Crystal & Symmetry & Case & Functional & Remark & Result \\
\hline
amorphous InGaZnO4 & - & Zn atom (bonded to 5 O; 3.54 Å from the defect) at an O vacancy holding one H (charge +1; as H on metal; the missing O was bonded to 1 In, 2 Ga and 1 Zn; nearest metals Ga at 1.9 Å, Zn at 2.1 Å, In at 2.3 Å, Ga at 2.5 Å and Ga at 2.9 Å) & LAK on r2SCAN geometries & such values missed their lab check; a learned potential made the glass & C_Q (e²qQ/h) of ⁶⁷Zn -17.2 MHz \\
α-quartz SiO$_{2}$ & P3$_{2}$21 & carbon in an interstitial position, N↑ − N↓ equivalent to 1 μB at q = +1 and 0 μB at q = 0 & DD-r2SCAN & one charge is never the lowest (negative U); the same atoms are lower as another defect; such values missed their lab check & vertical transition energy for radiative electron capture, initial charge state +1 4.93 eV; vertical optical ionization energy, electron to the conduction band, initial charge state 0 7.61 eV; E$_{em}$ for hole capture at q = 0 (vertical, if radiative) 2.97 eV; vertical valence-band-to-defect transition energy, initial charge +1 5.65 eV \\